Simulation summary

cubic CV3Zn2 [#213]; r²SCAN; ħω_p: 2.67 eV; RMS Fermi velocity: 2.53 ×10⁵ m/s; product of electrical resistivity ρ and carrier mean free path λ: 18.9 ×10⁻¹⁶ Ω m²
orthorhombic Am4O9Y [#44]; r²SCAN; ħω_p: 1.15 eV; RMS Fermi velocity: 1.10 ×10⁵ m/s; product of electrical resistivity ρ and carrier mean free path λ: 46.5 ×10⁻¹⁶ Ω m²; lowest Drude plasma frequency: 0.48 eV; plasma frequency along the direction where it is highest: 1.77 eV; ρ × λ (best axis): 20.7 ×10⁻¹⁶ Ω m²